o-HfO2 [Pca21], F-Sc pair (F(O)–Sc(Hf)), charge +1, spin 1/2, on the O site with 3 Hf at a mean 2.10 Å, about C1 symmetry, nucleus: F with 1 Sc at 2.15 Å, 2 Hf at 2.24 to 2.26 Å and 1 O at 2.47 Å, part of the defect, 2.96 Å from the atom with the most spin by r²SCAN on HSE06 geometries (remark: a lower, rearranged state exists; the electron may be partly the host's own) -> site spin magnetisation (Voronoi-cell integration) -0.001 electrons
4H-SiC, vanadium on the Si site neighboring a C vacancy, 4H polytype, charge 0, spin 1/2, on the hexagonal site of C and the hexagonal site of Si, about Cs symmetry, nucleus: Si with 3 C at 1.86 to 1.90 Å, 2.79 Å from the atom with the most spin, mean of 2 alike by PBEsol on HSE06 geometries -> site spin magnetisation (Voronoi-cell integration) 0.050 electrons